Calculated properties

r²SCAN predicts that SrCu6Sb2 (space group P4/mmm) has an ε_2 at 3 eV excluding the intraband (Drude) term of 9.3 and an ε_2 at 5 eV excluding the intraband (Drude) term of 6.3.
r²SCAN predicts that YSc2Al (space group Immm) has an ε_2 at 3 eV excluding the intraband (Drude) term of 12 and an ε_2 at 5 eV excluding the intraband (Drude) term of 6.1.
r²SCAN gives tetragonal AlPd3Sr2Ge4 (space group P-4m2) an ε_2 at 3 eV excluding the intraband (Drude) term of 9.7 and an ε_2 at 5 eV excluding the intraband (Drude) term of 7.2.
r²SCAN predicts that monoclinic Ga3Au7Ag (space group C2/m) has an ε_2 at 3 eV excluding the intraband (Drude) term of 7.2 and an ε_2 at 5 eV excluding the intraband (Drude) term of 4.6.
r2SCAN+rVV10 gives orthorhombic BiBaP (space group Cmcm) an ε_2 at 0.5 eV excluding the intraband (Drude) term of 51, an ε_2 at 0.75 eV excluding the intraband (Drude) term of 19, an ε_2 at 1 eV excluding the intraband (Drude) term of 7.9, an ε_2 at 1.25 eV excluding the intraband (Drude) term of 4.3, an ε_2 at 1.5 eV excluding the intraband (Drude) term of 3.1 and an ε_2 at 2 eV excluding the intraband (Drude) term of 2.1.
r²SCAN gives CaNi9Si2 (space group I41/amd) an ε_2 at 3 eV excluding the intraband (Drude) term of 10 and an ε_2 at 5 eV excluding the intraband (Drude) term of 5.8.
r²SCAN predicts that Sc6Rh5Ga (space group Immm) has an ε_2 at 0.5 eV excluding the intraband (Drude) term of 148, an ε_2 at 0.75 eV excluding the intraband (Drude) term of 64, an ε_2 at 1 eV excluding the intraband (Drude) term of 32, an ε_2 at 1.25 eV excluding the intraband (Drude) term of 19, an ε_2 at 1.5 eV excluding the intraband (Drude) term of 14 and an ε_2 at 2 eV excluding the intraband (Drude) term of 7.5.
r²SCAN predicts that Ba2Au3GaGe4 (space group P-4m2) has an ε_2 at 0.5 eV excluding the intraband (Drude) term of 72, an ε_2 at 0.75 eV excluding the intraband (Drude) term of 36, an ε_2 at 1 eV excluding the intraband (Drude) term of 28, an ε_2 at 1.25 eV excluding the intraband (Drude) term of 19, an ε_2 at 1.5 eV excluding the intraband (Drude) term of 19 and an ε_2 at 2 eV excluding the intraband (Drude) term of 15.
r²SCAN predicts that ScPt2Sn (space group Pmmn) has an ε_2 at 3 eV excluding the intraband (Drude) term of 14 and an ε_2 at 5 eV excluding the intraband (Drude) term of 9.9.
r²SCAN gives orthorhombic InRh2Ba2 (space group Immm) an ε_2 at 3 eV excluding the intraband (Drude) term of 13 and an ε_2 at 5 eV excluding the intraband (Drude) term of 3.7.
r²SCAN gives hexagonal Sn2Ir3Ba (space group P6/mmm) an ε_2 at 3 eV excluding the intraband (Drude) term of 8.5 and an ε_2 at 5 eV excluding the intraband (Drude) term of 6.3.
r²SCAN predicts that orthorhombic Y3GeSe2 (space group Immm) has an ε_2 at 3 eV excluding the intraband (Drude) term of 7.7 and an ε_2 at 5 eV excluding the intraband (Drude) term of 7.2.
r²SCAN predicts that monoclinic Ni2AsP (space group P21/c) has an ε_2 at 3 eV excluding the intraband (Drude) term of 15 and an ε_2 at 5 eV excluding the intraband (Drude) term of 10.
r2SCAN+rVV10 gives tetragonal Ti3Se2 (space group I4/mmm) an ε_2 at 3 eV excluding the intraband (Drude) term of 14 and an ε_2 at 5 eV excluding the intraband (Drude) term of 6.7.
r²SCAN gives orthorhombic CuIr2Ca2 (space group Immm) an ε_2 at 3 eV excluding the intraband (Drude) term of 11 and an ε_2 at 5 eV excluding the intraband (Drude) term of 6.2.
r²SCAN gives tetragonal Zn4NbZr5 (space group P4/mmm) an ε_2 at 3 eV excluding the intraband (Drude) term of 16 and an ε_2 at 5 eV excluding the intraband (Drude) term of 8.2.
r²SCAN gives tetragonal Al4Au8Sr (space group I4/mmm) an ε_2 at 0.5 eV excluding the intraband (Drude) term of 128, an ε_2 at 0.75 eV excluding the intraband (Drude) term of 57, an ε_2 at 1 eV excluding the intraband (Drude) term of 46, an ε_2 at 1.25 eV excluding the intraband (Drude) term of 36, an ε_2 at 1.5 eV excluding the intraband (Drude) term of 22 and an ε_2 at 2 eV excluding the intraband (Drude) term of 14.
r2SCAN+rVV10 predicts that monoclinic NiBa2Sb2 (space group C2/m) has an ε_2 at 0.5 eV excluding the intraband (Drude) term of 14, an ε_2 at 0.75 eV excluding the intraband (Drude) term of 6.3, an ε_2 at 1 eV excluding the intraband (Drude) term of 6.0, an ε_2 at 1.25 eV excluding the intraband (Drude) term of 15, an ε_2 at 1.5 eV excluding the intraband (Drude) term of 15 and an ε_2 at 2 eV excluding the intraband (Drude) term of 9.6.
r²SCAN gives hexagonal Al5NiLa3 (space group P-62m) an ε_2 at 3 eV excluding the intraband (Drude) term of 14 and an ε_2 at 5 eV excluding the intraband (Drude) term of 7.7.
r²SCAN predicts that CaAu6In (space group Amm2) has an ε_2 at 3 eV excluding the intraband (Drude) term of 5.7 and an ε_2 at 5 eV excluding the intraband (Drude) term of 5.0.
r²SCAN gives tetragonal AlAu4Mg3Sr2 (space group P-4m2) an ε_2 at 3 eV excluding the intraband (Drude) term of 4.5 and an ε_2 at 5 eV excluding the intraband (Drude) term of 4.3.
r²SCAN predicts that tetragonal AgCu7 (space group P4/mmm) has an ε_2 at 3 eV excluding the intraband (Drude) term of 6.3 and an ε_2 at 5 eV excluding the intraband (Drude) term of 6.5.
r²SCAN predicts that trigonal Ag2PtMg3 (space group P-3m1) has an ε_2 at 0.5 eV excluding the intraband (Drude) term of 85, an ε_2 at 0.75 eV excluding the intraband (Drude) term of 33, an ε_2 at 1 eV excluding the intraband (Drude) term of 29, an ε_2 at 1.25 eV excluding the intraband (Drude) term of 14, an ε_2 at 1.5 eV excluding the intraband (Drude) term of 9.5 and an ε_2 at 2 eV excluding the intraband (Drude) term of 11.
r²SCAN predicts that tetragonal Al2RhMn (space group P4/mmm) has an ε_2 at 3 eV excluding the intraband (Drude) term of 11 and an ε_2 at 5 eV excluding the intraband (Drude) term of 7.3.
r²SCAN predicts that hexagonal Ga3Pd2RuMg3 (space group P-62m) has an ε_2 at 0.5 eV excluding the intraband (Drude) term of 116, an ε_2 at 0.75 eV excluding the intraband (Drude) term of 85, an ε_2 at 1 eV excluding the intraband (Drude) term of 44, an ε_2 at 1.25 eV excluding the intraband (Drude) term of 29, an ε_2 at 1.5 eV excluding the intraband (Drude) term of 24 and an ε_2 at 2 eV excluding the intraband (Drude) term of 14.
r²SCAN predicts that monoclinic CuPtY2 (space group P21/m) has an ε_2 at 0.5 eV excluding the intraband (Drude) term of 58, an ε_2 at 0.75 eV excluding the intraband (Drude) term of 56, an ε_2 at 1 eV excluding the intraband (Drude) term of 36, an ε_2 at 1.25 eV excluding the intraband (Drude) term of 28, an ε_2 at 1.5 eV excluding the intraband (Drude) term of 21 and an ε_2 at 2 eV excluding the intraband (Drude) term of 10.
r²SCAN predicts that triclinic SnZn3 (space group P-1) has an ε_2 at 0.5 eV excluding the intraband (Drude) term of 117, an ε_2 at 0.75 eV excluding the intraband (Drude) term of 89, an ε_2 at 1 eV excluding the intraband (Drude) term of 74, an ε_2 at 1.25 eV excluding the intraband (Drude) term of 60, an ε_2 at 1.5 eV excluding the intraband (Drude) term of 51 and an ε_2 at 2 eV excluding the intraband (Drude) term of 34.
r²SCAN predicts that monoclinic AgPd4Se (space group P21/m) has an ε_2 at 3 eV excluding the intraband (Drude) term of 12 and an ε_2 at 5 eV excluding the intraband (Drude) term of 4.5.
r²SCAN gives orthorhombic Zn3RuBa (space group Imma) an ε_2 at 0.5 eV excluding the intraband (Drude) term of 26, an ε_2 at 0.75 eV excluding the intraband (Drude) term of 26, an ε_2 at 1 eV excluding the intraband (Drude) term of 25, an ε_2 at 1.25 eV excluding the intraband (Drude) term of 21, an ε_2 at 1.5 eV excluding the intraband (Drude) term of 19 and an ε_2 at 2 eV excluding the intraband (Drude) term of 11.
r²SCAN predicts that tetragonal Cu2NbZrSi4 (space group P4mm) has an ε_2 at 3 eV excluding the intraband (Drude) term of 18 and an ε_2 at 5 eV excluding the intraband (Drude) term of 13.
r²SCAN predicts that Ti2RhPdAl2 (space group P-6m2) has an ε_2 at 3 eV excluding the intraband (Drude) term of 10 and an ε_2 at 5 eV excluding the intraband (Drude) term of 7.5.
r²SCAN gives rhombohedral Ga4Pt3Pd (space group R3) an ε_2 at 0.5 eV excluding the intraband (Drude) term of 17, an ε_2 at 0.75 eV excluding the intraband (Drude) term of 21, an ε_2 at 1 eV excluding the intraband (Drude) term of 34, an ε_2 at 1.25 eV excluding the intraband (Drude) term of 35, an ε_2 at 1.5 eV excluding the intraband (Drude) term of 26 and an ε_2 at 2 eV excluding the intraband (Drude) term of 20.